Q: What does r2SCAN+rVV10 give for the bismuth scandium indium sulfide Bi2Sc2In2S9 (P21/m)?
A: The shear modulus is 25 GPa and the Young's modulus is 61 GPa.